Computed values

bond cleavage in isolated V(SiH3)3⁻ giving V(SiH3)2⁻ + SiH3 by ωB97M-V//ωB97X-D3(BJ) (remark: not checked against measurements) → dissociation energy D_0 2.34 eV
formation of the S⁺ fragment ion from gaseous WSF3⁺ by neutral loss of WF3 by ωB97M-V//ωB97X-D3(BJ) (remark: not checked against measurements; a ground state's spin is unsure) → dissociation energy D_0 7.11 eV
formation of the Cl⁺ fragment ion from gaseous CClI2⁺ by neutral loss of CI2 by ωB97M-V//ωB97X-D3(BJ) (remark: not checked against measurements) → dissociation energy D_0 8.52 eV
HfF(OH)2⁻(g) → Hf(OH)2⁻(g) + F(g) by ωB97M-V//ωB97X-D3(BJ) (remark: not checked against measurements) → dissociation energy D_0 7.14 eV
breakup of free SbH2(NH2)⁺ into the NH2⁺ fragment ion and its neutral partner SbH2 by ωB97M-V//ωB97X-D3(BJ) (remark: not checked against measurements) → dissociation energy D_0 5.08 eV
gas-phase dissociation MoO2Et⁺ → MoO2 + C2H5⁺ by ωB97M-V//ωB97X-D3(BJ) (remark: not checked against measurements) → dissociation energy D_0 2.83 eV
gas-phase cleavage of the parent ion SiCl(OH)⁺ into the fragment ion Si(OH)⁺ and atomic Cl by ωB97M-V//ωB97X-D3(BJ) (remark: not checked against measurements) → dissociation energy D_0 1.72 eV
gas-phase dissociation Rh(CO)(CNMe)⁺ → Rh(CNMe)⁺ + CO, CNMe: methyl isocyanide by ωB97M-V//ωB97X-D3(BJ) (remark: not checked against measurements; a ground state's spin is unsure) → dissociation energy D_0 1.26 eV
formation of the H⁺ fragment ion from gaseous SiHBr3⁺ by neutral loss of SiBr3 by ωB97M-V//ωB97X-D3(BJ) (remark: not checked against measurements) → dissociation energy D_0 6.90 eV
bond cleavage in isolated YCl2(SH)⁻ giving YCl2⁻ + SH by ωB97M-V//ωB97X-D3(BJ) (remark: not checked against measurements) → dissociation energy D_0 3.82 eV
gas-phase dissociation Sb(OMe)⁺ → Sb⁺ + OCH3 by ωB97M-V//ωB97X-D3(BJ) (remark: not checked against measurements; an atom's spin-orbit lowering may be too small) → dissociation energy D_0 3.35 eV
the gas-phase dissociation TaCl5(C2H4)⁻ → TaCl4(C2H4)⁻ + Cl by ωB97M-V//ωB97X-D3(BJ) (remark: not checked against measurements) → dissociation energy D_0 3.03 eV
gas-phase fragmentation of the WH2F⁻ anion to H⁻ and neutral WHF by ωB97M-V//ωB97X-D3(BJ) (remark: not checked against measurements) → dissociation energy D_0 3.31 eV
the gas-phase dissociation thd⁺ (rearranged) → (CH3)3CCCHC(O)C(CH3)3 + O⁺, parent molecule: the neutral radical of the 2,2,6,6-tetramethyl-3,5-heptanedionato ligand by ωB97M-V//ωB97X-D3(BJ) (remark: not checked against measurements) → dissociation energy D_0 13.15 eV
gas-phase dissociation IrMeCl3⁻ → IrCl3⁻ + CH3 by ωB97M-V//ωB97X-D3(BJ) (remark: not checked against measurements; a ground state's spin is unsure) → dissociation energy D_0 2.17 eV
CHBrI + H⁺ dissociation channel of the isolated, rearranged CH2BrI⁺ ion by ωB97M-V//ωB97X-D3(BJ) (remark: not checked against measurements) → dissociation energy D_0 8.10 eV